rev-vdW-DF2 run on GaMe3 adsorbed on bare Mo(110), coverage 0.89 per nm², intact (remark: at best metastable, as a reacted form is lower in r2SCAN+rVV10) finished: shortest bond from adsorbate Ga to surface Mo = 2.71 Å
DFT-r2SCAN run on amorphous InGaZnO4, O atom (bonded to 2 In and 1 Zn; 3.23 Å from the defect) at an O vacancy holding one H (charge +1; as H on metal; the missing O was bonded to 1 In, 1 Ga and 1 Zn; nearest metals Zn at 1.9 Å, Ga at 2.0 Å, In at 2.2 Å, Ga at 2.6 Å and Ga at 2.9 Å) (remark: such values missed their lab check; a learned potential made the glass) finished: quadrupole coupling C_Q of ¹⁷O = 5.70 MHz, field-gradient asymmetry η = 0.40
DFT-PBEsol run on substitutional Ta on Mo sites at the (112)[1-10] symmetric tilt grain boundary of C11b-MoSi₂, one solute atom per 0.82 nm² (remark: not checked against measurements) finished: segregation energy from a substitutional site in bulk MoSi2 (negative if bound) (most stable site) = -0.70 eV
ωB97X-D3(BJ) run on product complex of the gas-phase protolysis Ir(C2H4)2Cp + HI → Ir(C2H4)2I + CpH, singlet finished: Ir-C distance (bond that the reaction breaks) = 2.16 Å, Ir-C Mayer bond order (bond that the reaction breaks) = 2.27, H-I distance (bond that the reaction breaks) = 2.78 Å, H-I Mayer bond order (bond that the reaction breaks) = 0.00, Ir-I distance (bond that the reaction forms) = 2.69 Å, Ir-I Mayer bond order (bond that the reaction forms) = 0.73
ωB97M(2) with measured sublimation enthalpies run on the reaction Ru(EtCp)(dmpd)(g) + 14 (CH3)2NNH2(g) → Ru(s) + 14 CH3NCH2(g) + 14 HCN(g) + 24 H2(g), dmpd: 2,4-dimethylpentadienyl (remark: the same calculation in ωB97M-V missed its lab check) finished: reaction enthalpy at 298 K = 19.40 eV
r²SCAN+rVV10 run on Pca2₁ HfO₂ with 3.12% Ca on cation sites, compensated by vacancies on 1.56% of O sites, clamped to the polar phase's (001) plane at -3% biaxial strain, in its own lowest orientation, one quasi-random Hf31CaO63 cell finished: volume per cation site = 32.74 Å³, mean in-plane stress (positive if tensile) = -5.4 GPa
RPBE//r²SCAN+rVV10 run on (100) surface of δ-ZnCl₂, reaction Zn(CH3)2* → Zn vacancy + Zn(CH3)2(g) at a top Zn atom (originally bonded to 4 Cl), 1.82 nm² cell (remark: not checked against measurements; a state may be metastable) finished: desorption energy of the etch product = -0.24 eV
ωB97M-V//PBE0-D3(BJ) run on gas-phase reaction MoCp2Cl2 → MoCp2Cl + Cl (remark: not checked against measurements) finished: reaction enthalpy at 298 K = 275.9 kJ/mol
PBEsol on r²SCAN geometries run on GaAs (P6₃mc, #186), shear displacement of 1/3[1-100] across the (0001) slip plane, in the glide set (remark: not checked against measurements) finished: unstable stacking fault energy (relaxed only along the normal) = 1277 mJ/m², fault energy after the whole slip (relaxed only along the normal) = -29.3 mJ/m²
PBE0-D3(BJ)//ωB97X-D3(BJ) run on the gas-phase dissociative electron attachment e⁻ + HfCl3(OEt) → HfCl3 + OEt⁻ (remark: not checked against measurements) finished: thermochemical threshold energy at 0 K = 3.72 eV
rev-vdW-DF2 run on adlayer of IrCp on Ir(211), 1.82 nm² cell (remark: lies above a mixture of thinner and denser layers in rev-vdW-DF2) finished: work function (3.8 per nm²) = 3.58 eV, mean Bader charge per adsorbate (3.8 per nm²) = 0.01 e
ωB97M-V/SMD//B3LYP-D4 run on the aqueous cleavage of the Sc-O bond of ScF2(H2O)-OSc(OH)2(H2O) (a cluster model of Sc2O3) by acid hydrolysis with H3O⁺, 3 further explicit waters, etchant at 1 mol/L, hydrolysis (remark: this method missed its lab check; the metal has fewer neighbors than in many solids, so may react far more easily than its film; the metal may hold too few waters; ωB97M-V's barriers on metals are below measured ones; forms with a further bridge, which can be much lower, were left out) finished: Gibbs energy barrier at 25 °C (largest rise from the reactants or any minimum reached first) = 57.5 kJ/mol, log10 of the Eyring rate per bond in s⁻¹ (25 °C, 1 mol/L of etchant) = 2.7
PBEsol ΔSCF on r²SCAN+rVV10 geometries run on Al₂O₃(0001) (α phase, clean surface), surface Al atom (bonded to 5 O; 0.7 Å below the adsorbate-free surface's top heavy atom) beside intact adsorbed MgCp2, coverage 0.73 per nm² (remark: its lab check passed, but had no case like this; partly dissociated, with a bond stretched by over 18%) finished: core-level Al 2p3/2 binding-energy shift (relative to the substrate's own line) = -0.14 eV
transition-state theory on r²SCAN+rVV10 run on amorphous SiO2 with 4.1 OH per nm², reaction O-H* + Zr(NMe2)4 → O-Zr(NMe2)3* + HNMe2 (Zr(NMe2)4 = tetrakis(dimethylamido)zirconium) at a full inhibitor layer of (dimethylamino)trimethylsilane (bound by SiMe3(NMe2) + H* → SiC3H9* + C2H7N; 2.8 per nm²), less one molecule per cell,, 1.45 nm² cell, gas at 10 Pa (remark: not checked against measurements; from a constrained structure, not a true saddle; one patch of a glass that a learned potential made; the slab has a lower form; with estimated vibrations) finished: log10 of the net rate per site in s⁻¹, ignoring competing reactions (150 °C) = 0.4, log10 of the net rate per site in s⁻¹, ignoring competing reactions (250 °C) = -0.7, log10 of the net rate per site in s⁻¹, ignoring competing reactions (350 °C) = -1.4
LC-ωPBE-D3(BJ)/SMD//B3LYP-D4 run on aqueous-phase Ge–H bond breaking induced by OH⁻ in the Ge(SiH₃)(OH)₂–H cluster representing SiGe, 3 further explicit waters, etchant at 1 mol/L, associative path (remark: this method missed its lab check; the change with temperature is unreliable; ωB97M-V's barriers for Ge and SiGe are far above those from measured etch rates) finished: log10 of the Eyring rate per bond in s⁻¹ (80 °C, 1 mol/L of etchant) = -3.0
harmonic transition-state theory on RPBE//rev-vdW-DF2 run on SiClI₃(a) → SiClI₂(a) + I(a) on NiSi(111)-Ni/Si (remark: the saddle is mainly another motion than the bond's breaking; the reactant is unbound in this method, so this means little) finished: log10 of the forward rate constant in s⁻¹ (200 °C) = 10.3, log10 of the forward rate constant in s⁻¹ (300 °C) = 10.8, log10 of the forward rate constant in s⁻¹ (400 °C) = 11.2